Simulation summary

Compound; Space group; System; Functional; Remark; Result
In3AlAs4; P-43m; Te on As's site, an ordered alloy; HSE06 + a hydrogenic model with r2SCAN's band mass; "spin-orbit coupling matters here, and is left out; this method missed its lab check"; "ε(+/0) − Ev 1.04 eV; donor ionization energy (+/0) 0.00 eV"
cubic La2O3; -; In_La, site 8a, first coordination shell 6 × O, average site–O distance 2.45 Å; r2SCAN with HSE06 band edges + a polaron self-interaction correction; "r2SCAN misplaces the host's 4f levels; a charge may not be stable; the host's gap may be too narrow; the carriers probably lie mostly on the host's atoms"; "ε(+/0) − Ev 0.75 eV; donor ionization energy (+/0) 4.18 eV"
Al8SbAs7; F-43m; interstitial Cl, an ordered alloy; DFT-HSE06; "a lower state may be missing; this method missed its lab check"; "ε(+/-) − Ev 0.68 eV; Ec − ε(+/-) 0.99 eV"
O interstitial in 1:1:2 (In:Ga:Zn) amorphous In-Ga-Zn oxide; -; where the defect of charge 0 is a peroxide species, first O coordinated to Ga at 1.89 and 1.97 Å, second to Zn at 2.10 Å and In at 2.14 Å; DFT-HSE06; "a learned potential made the glass; not checked against measurements, and a related check on crystals missed; one site in one model; includes a lasting rearrangement of the glass"; ε(0/2-) − Ev 1.32 eV
rutile SnO2; P42/mnm; Ca_Sn, total magnetic moment 2 μB for q = +2 and 3 μB for q = +1, metastable configuration at q = +2; DFT-HSE06; "may be a broken-symmetry spin state; the spin is unsure; one charge would lose its carrier to a band"; "ε(2+/+) − Ev -0.01 eV; Ec − ε(2+/+) 2.87 eV"
zincblende ZnS; F-43m; Ge_Zn, net magnetization 1 μB (q = +1), 0 μB (q = 0); DD-r2SCAN; -; "ε(+/0) − Ev 1.95 eV; donor ionization energy (+/0) 1.99 eV"
ZrHfO4; Cmmm; Ce_Zr; r2SCAN with HSE06 band edges; "less sure for a partly filled d or f shell; the host's gap may be too narrow; not checked against measurements"; "acceptor ionization energy (0/-) 3.58 eV; Ec − ε(0/-) 1.71 eV"
Al7ScN8; Cm; Mn_Al, ordered compound, not a random alloy, Wyckoff site 2a, 4 × N at d_avg = 1.91 Å; DD-RSH-CAM; "less sure for a partly filled d or f shell; this method missed its lab check"; "ε(2+/+) − Ev 0.52 eV; Ec − ε(2+/+) 5.48 eV; ε(+/0) − Ev 1.43 eV; donor ionization energy (+/0) 4.57 eV; acceptor ionization energy (0/-) 2.11 eV; Ec − ε(0/-) 3.89 eV"
low quartz (SiO2); -; (S_O + Zr_Si) complex, total magnetic moment 1 μB for q = +3 and 0 μB for q = +2, metastable configuration at q = +3; DFT-r2SCAN; "it has rearranged away from the named sites; an unsure charge correction; one charge would lose its carrier to a band; this method missed its lab check"; "ε(3+/2+) − Ev -0.67 eV; Ec − ε(3+/2+) 7.28 eV"
4H-SiC; P63mc; Mg on Si's site next to Si on C's site, on the quasi-cubic site of C and the quasi-cubic site of Si, net spin 2 μB at charge +2 and 1 μB at charge +1, in a metastable form at charge +1; HISS; "one charge is never the lowest (negative U); it has rearranged away from the named sites; this method missed its lab check"; "ε(2+/+) − Ev 2.37 eV; Ec − ε(2+/+) 1.31 eV"
trigonal YOF; -; Br_F; DD-RSH-CAM; "a charge may not be stable; the host's gap may be too wide"; "ε(+/0) − Ev 2.23 eV; donor ionization energy (+/0) 6.29 eV"
diamond cubic Si; Fd-3m; Se on Si's site next to interstitial Cl, net spin 0 μB at charge +1 and 1 μB at charge 0; DFT-HSE06; "it has rearranged away from the named sites; depends on the cell's size"; "ε(+/0) − Ev 1.08 eV; donor ionization energy (+/0) 0.06 eV"
zinc-blende GaAs; F-43m; Pd on Ga's site, net spin 2 μB at charge -1 and 1 μB at charge -2; DD-r2SCAN; the spin is unsure; "ε(-/2-) − Ev 1.13 eV; Ec − ε(-/2-) 0.22 eV"
Al7BN8; Cm; P_N, ordered alloy, 2a site coordinated by 1 B and 3 Al at an average distance of 1.83 Å; G0W0 from r2SCAN + r2SCAN relaxation energies; "the host's gap may be too narrow; not converged with the cell's size; not checked against measurements"; ε(2+/0) − Ev 1.51 eV
single Co impurity atom in densified SiO2 glass; -; ensemble mean over amorphous models, lowest-energy site in each; DFT-r2SCAN; "not checked against measurements; the glass is a bond-switching model"; "ε(2+/+) − Ev 2.14 eV; ε(+/0) − Ev 3.89 eV; acceptor ionization energy (0/-) 4.79 eV"
O interstitial in 2:1:1 (In:Ga:Zn) amorphous In-Ga-Zn oxide; -; where, in charge state 0, a peroxide bond joins an O lying 2.01 Å from Ga and 2.18 Å from In to an O lying 2.20, 2.21 and 2.60 Å from three In atoms; DFT-r2SCAN; "a learned potential made the glass; not checked against measurements, and a related check on crystals missed; one site in one model; includes a lasting rearrangement of the glass"; ε(0/2-) − Ev 0.74 eV
normal spinel Al2MgO4; -; Sn_Al; DFT-HSE06; "a charge may not be stable; the host's gap may be too narrow; this method missed its lab check"; "ε(-/3-) − Ev 7.15 eV; Ec − ε(-/3-) 0.04 eV"
extra yttrium atom in fluorosilicate glass (SiOF) with F content of 7%; -; ensemble mean over amorphous models, lowest-energy site in each; PBEsol on r2SCAN geometries; "not checked against measurements; the glass is a bond-switching model; charge or spin leaves the guest in some cells"; ε(+/0) − Ev 4.76 eV
α-Al2O3; R-3c; (C_Al + H_i) complex, lowest-energy configuration for each charge state; DD-r2SCAN; "depends on the cell's size; not checked against measurements"; "ε(2+/0) − Ev 4.38 eV; pressure dependence of the (+2/0) level above EV, d(ET − EV)/dP -16 meV/GPa; rate of change with pressure of EC − ET for the (+2/0) level 66 meV/GPa"
cubic Y2O3; Ia-3; Co_Y, Y site in a shell of 6 O, mean radius 2.28 Å, charge states +1 and 0 with net moments of 3 μB and 4 μB respectively, the +1 state being metastable; DD-r2SCAN; the same atoms are lower as another defect; "ε(+/0) − Ev 1.03 eV; donor ionization energy (+/0) 5.79 eV"
GaN; -; (Ca_Ga + P_N) complex, total magnetic moment 0 μB for q = +3 and 1 μB for q = +2, metastable configuration at q = +3; HISS; "it has rearranged away from the named sites; one charge is never the lowest (negative U); the same atoms are lower as another defect; this method missed its lab check"; "ε(3+/2+) − Ev 0.35 eV; Ec − ε(3+/2+) 3.71 eV"
α-As2Te3; -; K_As, 4i site, CN = 3 (Te), mean d = 2.67 Å; DFT-HSE06; "a lower state may be missing; not converged with the cell's size; spin-orbit coupling matters here, and is left out; this method missed its lab check"; "ε(0/2-) − Ev 0.22 eV; Ec − ε(0/2-) 0.51 eV"
fluorine substituting for sulfur in a free-standing black-phosphorus-like puckered GeS monolayer; -; -; r2SCAN+rVV10+SOC; such values missed their lab check; "ε(+/0) − Ev 0.77 eV; donor ionization energy (+/0) 1.19 eV; (+1/0) charge transition level relative to the vacuum level -4.57 eV"
rhombohedral perovskite AlLaO3; -; Cu_Al, net magnetization 0 μB (q = +2), 1 μB (q = +1); DD-r2SCAN; the spin is unsure; "ε(2+/+) − Ev 0.40 eV; Ec − ε(2+/+) 5.84 eV"